First-principles data

| Formula | System | Functional | Remark | ETS − EIS, with the adsorbed reactant as initial state [eV] | Transition-state destabilisation relative to the clean surface, both energies referenced to the gas (positive = less stable) [eV] |
|---|---|---|---|---|---|
| HCOOH* → COOH* + H* on Rh(211) precovered with 5.6 Cl/nm² | simulation cell of 1.07 nm² in the surface plane | optB88-vdW//rev-vdW-DF2 | the same calculation in rev-vdW-DF2 missed its lab check on clean surfaces' barriers; the barrier may be too high, as the path starts above the reactants' lowest state | 0.69 | 0.84 |